We ran SevenNet-0 (machine-learned potential) on hexagonal In5Ta6 in P63/mmc, hexagonal and found that its arithmetic mean of the Voigt and Reuss shear moduli is 30.05 GPa, its Hill Young's modulus EH is 83.37 GPa, its C11 is 165.6 GPa, its C12 is 100.7 GPa, its C13 is 94.22 GPa and its C33 is 204.4 GPa.